First-principles data

RuI3 (space group P-31m), neutral I vacancy, 24-atom cell by rVV10 -> density of states within about 0.4 eV of the Fermi energy 1.048 states/eV per atom, spin polarization around the Fermi energy -20.25 %, cell spin magnetic moment 3.516 μB, max. atomic spin moment ms 0.389 μB
hexagonal Cu2NiCo3(11-20) slab (space group P-6m2), d_slab = 7.4 Å by HSE06 hybrid DFT -> max. atomic spin moment ms 2.169 μB
monoclinic Cd5B3O9Cl (space group Cm) by DD-r²SCANH -> calculated maximum gap around the Fermi energy 4.914 eV, calculated E_LUMO − E_HOMO 4.914 eV
Hf2CuGa (space group Fm-3m), (110) surface, 9.2 Å film by r2SCAN meta-GGA -> density of states within about 0.2 eV of the Fermi energy 0.816 states/eV per atom
tetragonal Co2Ti3 (space group P4/mmm), nickel dopant on a cobalt site (13-fold site), 1 in every 16 substituted by GGA-PBEsol -> density of states within about 0.4 eV of the Fermi energy 1.114 states/eV per atom, spin polarization around the Fermi energy 8.83 %, max. atomic spin moment ms 0.874 μB
ZnAl2SnO6 (space group R3) by HSE06 hybrid DFT -> calculated maximum gap around the Fermi energy 4.640 eV, calculated E_LUMO − E_HOMO 4.640 eV
orthorhombic Na4KI5 (space group Immm) by HSE06 hybrid DFT -> volume per atom 36.5 A^3/atom
tetragonal Ba2In4GeSn3 (space group P-4m2), neutral indium antisite on the tin site (5-fold site), supercell of 30 atoms by r2SCAN meta-GGA -> mean radial displacement of the defect's first coordination shell (positive outward) -0.043 angstrom, largest atomic shift in the host crystal 0.049 angstrom